First-principles data

[r2SCAN] KRhTe2 (space group R-3m), Pt_Rh, 1 in 7: a-axis lattice constant = 4.115 angstrom, cell length c = 23.22 angstrom, avg. dopant–NN distance (6 neighbors) = 2.745 angstrom, volume change per atom = 0.731 %
[r2SCAN] LiSnAs (space group R-3m), Ge substituting for As, 12.5% Ge: a-axis lattice constant = 4.190 angstrom, cell length c = 26.12 angstrom, avg. dopant–NN distance (7 neighbors) = 2.670 angstrom, volume change per atom = -0.757 %
[HSE06] MgZn5S5Te (space group P3m1): computed largest energy gap near the Fermi level = 1.242 eV, computed highest occupied to lowest unoccupied eigenvalue gap = 1.242 eV
[r2SCAN] ordered Hg0.8Zn0.2S (space group I-4m2) (remark: doubtful: it includes the strain energy of another functional's geometry): formation enthalpy = -0.3 eV atom⁻¹
[HSE06] FeIrPt6 (space group I4/mmm), (100) surface, 5.8 Å film (remark: doubtful: it includes the strain energy of another functional's geometry): specific surface energy = 2.4 J/m^2
[HSE06] Ag2CdSiSSe3 (space group Cm), (010) surface, 12.2 Å film: computed E_gap = 2.0 eV
[PBEsol] AgPb2ClBr4 (space group C2/m), (100) surface, 5.9 Å film: specific surface energy = 0.3 J/m^2
[LDA] 4Hc-tantalum diselenide: electronic density of states near the Fermi level (within about 0.4 eV) = 0.685 states/eV per atom
[HSE06] Au5Sn (space group R32), Lu_Au (next to 10 Au and 2 Sn), 1 in 20: electronic density of states near the Fermi level (within about 0.4 eV) = 0.268 states/eV per atom
[SevenNet-l3i5 (machine-learned potential)] SiGe (space group P-6m2): volume per atom = 22 A^3/atom
[HSE06] Pt8Ga (space group I4/mmm): electronic density of states near the Fermi level (within about 0.2 eV) = 0.753 states/eV per atom
[r2SCAN] CuNi5Sb2 (space group I4/mmm): formation enthalpy = -0.1 eV atom⁻¹
[AM05] Ba2ScO4 (space group I4/mmm), (001) surface, 6.6 Å film (remark: doubtful: it includes the strain energy of another functional's geometry): specific surface energy = 0.6 J/m^2
[PBEsol] chalcopyrite copper aluminum disulfide (space group I-42d), Ni_Al, 1 in 8 (remark: doubtful): energy of substitution = 2.4 eV
[HSE06] PdNi3In6 (space group P3m1), v_In^{0} (site 4 of 6), 30-atom cell: electronic density of states near the Fermi level (within about 0.4 eV) = 0.301 states/eV per atom
[PET-OMat-S (machine-learned potential)] PdNiGe (space group P4/nmm), Pd_Ni^{0}, 24-atom cell, from the pure elements: energy of formation = 0.1 eV
[SevenNet-0 (machine-learned potential)] Ca2LaYAl4Si4 (space group C2/m): arithmetic mean of the Voigt and Reuss shear moduli = 22.98 GPa, aggregate Young's modulus Y (VRH) = 60.34 GPa, highest Gamma-point phonon wavenumber of the calculated cell = 342.0 1/cm, CaLaAl2Si2–CaYAl2Si2 mixing energy (P-3m1 endmembers as reference) = 4.508 meV/atom, Voigt-Reuss-Hill Poisson ratio ν_VRH = 0.313, polycrystalline longitudinal elastic wave velocity v_l = 5.048 km s⁻¹
[PBEsol+DMFT] D022 vanadium trialuminide, Cr_V, 1 in 9: maximum long-time d-shell magnetic moment in the paramagnetic phase = 1.223 μ_B, max. d-shell μ_inst = 2.245 μ_B
[GFN1-xTB (tight binding)] GeSi10C (space group P3m1): computed highest occupied to lowest unoccupied eigenvalue gap = 0.000 eV
[PBEsol] MnCo2Sn (space group P4/mmm), v_Sn^{0}, 32-atom cell, from the pure elements: energy of formation = 3.4 eV
[optB88-vdW] AgInGa5 (space group P4/mmm): electronic density of states near the Fermi level (within about 0.4 eV) = 0.391 states/eV per atom
[HSE06] Ga2Al2P3As (space group Pm), Ga_Al^{0} (next to 2 As and 2 P), 32-atom cell, from the pure elements (remark: doubtful: it includes the strain energy of another functional's geometry): energy of formation = 0.4 eV
[r2SCAN] SrMg4La (space group F-43m), O_i^{0}, 24-atom cell, from the pure elements: energy of formation = -4.9 eV
[rMS-RPBEl] Sn3Ge4Se2Te5 (space group Cm), Al_Sn (site 2 of 3), 1 in 9 (remark: doubtful: it includes the strain energy of another functional's geometry): energy of substitution = 0.3 eV
[LAK] calcium tellurate (space group I41/a), Ca_i^{0}, 24-atom cell, from the pure elements (remark: doubtful: it includes the strain energy of another functional's geometry): energy of formation = -1.6 eV
[r2SCAN] Ti4Al5 (space group I4/mmm), (110) surface, 6.1 Å film: electronic density of states near the Fermi level (within about 0.2 eV) = 1.126 states/eV per atom
[MS0] Ca5InSi2 (space group Fmmm), Si_i^{0}, 32-atom cell: electronic density of states near the Fermi level (within about 0.4 eV) = 0.486 states/eV per atom
[r2SCAN] Pd2Si (space group P4/nmm), (100) surface, 5.6 Å film: specific surface energy = 1.4 J/m^2
[PET-OMat-S (machine-learned potential)] TiVS2 (space group P-31m): bulk modulus = 130 GPa
[HSE06] Fe2CoPt (space group I-4m2): computed E_gap = 0.0 eV
[r2SCAN] Sr2AgCu3P4 (space group P-4m2), v_Cu^{0} (4-fold site), 30-atom cell: electronic density of states near the Fermi level (within about 0.4 eV) = 0.378 states/eV per atom
[PBEsol] MgScHfFe (space group P4mm), v_Mg^{0}, 32-atom cell: electronic density of states near the Fermi level (within about 0.4 eV) = 0.851 states/eV per atom, spin polarisation near the Fermi level = 4.92 %, total magnetic moment per cell = 1.117 μ_B, maximum atom-resolved spin moment = 0.197 μ_B